Calculated properties

Calculations on one Cl atom on free-standing monolayer h-BN with a four-atom hole (one B and its three neighbours) with r²SCAN+rVV10 (remark: r2SCAN+rVV10 missed the one such barrier measured; bonds of the sheet break open) yield an energy relative to the free atom (at the transition state for passing through) of -1.44 eV, an energy relative to ½ Cl2 (at the transition state for passing through) of -0.15 eV and an energy relative to an adatom on the pristine sheet (at the transition state for passing through) of -0.80 eV.
Calculations on the etch step *GaBr2 + Br2(g) → *GaBr2-Br + Br (on 1 P), where Br is shared with Ga (Br2 splitting its Br-Br bond; once the site has reacted with 2 Br2) on uncovered GaP (110) crystal face (1.25 nm² cell) with r²SCAN+rVV10 (remark: the molecule first splits at other atoms; the saddle covers only a later part of the step; charges from the smooth valence density) yield a Bader charge of the reacting Ga atom at the transition state of 1.22 e and a Bader charge of the reacting P atom at the transition state of -0.67 e.